DFT results

monoclinic BiAsTe$_{3}$ in Cm | mBEEF | hole mass (harmonic mean over directions) 0.274 m_e
monoclinic Cu$_{2}$InGaO$_{4}$ in P2/m | vdW-DF-C09 | hole mass (harmonic mean over directions) 1.164 m_e
trigonal NaKSeS in P3m1 | r²SCAN | hole mass (harmonic mean over directions) 1.272 m_e
trigonal Cs$_{3}$ClBr$_{2}$ in P$\bar{3}$m1 | r²SCAN (remark: doubtful) | hole mass (harmonic mean over directions) 2.306 m_e
monoclinic KLi$_{5}$F$_{6}$ in C2/m | PBEsol+D3(BJ) (remark: doubtful) | hole mass (harmonic mean over directions) 2.563 m_e
trigonal KRbSnCl$_{6}$ in P3m1 | r2SCAN+rVV10 (remark: doubtful) | hole mass (harmonic mean over directions) 1.504 m_e
cubic Y$_{4}$AsN$_{3}$ in Pm$\bar{3}$m | HSE (remark: doubtful: the gap is so narrow that the bands may be inverted) | hole mass (harmonic mean over directions) 0.111 m_e
monoclinic BaSrAu$_{2}$Si$_{4}$P$_{6}$ in Pm | MS0 | hole mass (harmonic mean over directions) 0.452 m_e
rhombohedral K$_{2}$TlAsBr$_{6}$ in R3 | MS-PBEl | hole mass (harmonic mean over directions) 0.346 m_e
trigonal Cd$_{3}$MgS$_{3}$Te in P3m1 | SCAN+rVV10 | hole mass (harmonic mean over directions) 0.300 m_e
triclinic SrAg$_{2}$SiSSe$_{3}$ in P1 | r²SCAN | hole mass (harmonic mean over directions) 0.367 m_e
cubic CsRb$_{2}$As in Fm$\bar{3}$m | WC | hole mass (harmonic mean over directions) 0.804 m_e
orthorhombic Ga$_{3}$BP$_{3}$As in Amm2 | r²SCAN | hole mass (harmonic mean over directions) 0.213 m_e
orthorhombic BiMoN$_{3}$ in Cmcm | mBEEF (remark: doubtful) | hole mass (harmonic mean over directions) 1.168 m_e
RbGaBr6 in P1 | GGA-PBEsol (remark: doubtful) | hole mass (harmonic mean over directions) 2.755 m_e
C3ClN in P21/m | r2SCAN+rVV10+SOC (remark: doubtful) | hole mass (harmonic mean over directions) 1.439 m_e
orthorhombic SrPbTi$_{2}$O$_{6}$ in Pmm2 | r²SCAN (remark: doubtful) | hole mass (harmonic mean over directions) 1.051 m_e
hexagonal Mg$_{3}$BN$_{3}$ in P6$_{3}$/m | r²SCAN | hole mass (harmonic mean over directions) 1.912 m_e | energy relative to the P63/mmc structure 23.88 meV/atom
triclinic In$_{2}$AlGaTe$_{6}$ in P1 | PBEsol+D3(BJ) | hole mass (harmonic mean over directions) 0.205 m_e
PbMg2GeN4 in Pmn2_1 | r²SCAN | hole mass (harmonic mean over directions) 0.673 m_e
monoclinic KNaCdS$_{2}$ in P2/c | LMBJ (remark: doubtful) | hole mass (harmonic mean over directions) 3.917 m_e
Rb2LuScS4 in P2/m | mBEEF | hole mass (harmonic mean over directions) 0.582 m_e
tetragonal Mg$_{2}$CdZnO$_{4}$ in I$\bar{4}$2m | r²SCAN | hole mass (harmonic mean over directions) 0.847 m_e
orthorhombic Al$_{3}$PAs$_{2}$ in Imm2 | TASK | hole mass (harmonic mean over directions) 0.368 m_e